Task: estimate the SCAN result for ordered PbSe0.25Te0.75 (P3m1).
Answer: hole effective mass mh* harmonically averaged over directions 0.557 mₑ

Q: What does GGA-PBE give for Cd3Hg2ZnTe6 (P3m1)?
A: The hole effective mass mh* harmonically averaged over directions is 0.092 mₑ.

Q: What does LDA give for Al2Se3 (R-3c)?
A: The hole effective mass mh* harmonically averaged over directions is 0.492 mₑ.

Q: What does r²SCAN give for ordered Sn0.5Ge0.5O2 (Pnc2) (+3% biaxial strain parallel to (001), zero out-of-plane strain) (remark: doubtful)?
A: The hole effective mass mh* harmonically averaged over directions is 1.999 mₑ.